r²SCAN run on S transport along the Σ9 (221) symmetric [1-10]-tilt grain boundary in face-centered cubic Rh (remark: this method missed its lab check) finished: solute segregation energy from the preferred site in bulk rhodium (negative for binding) = -1.64 eV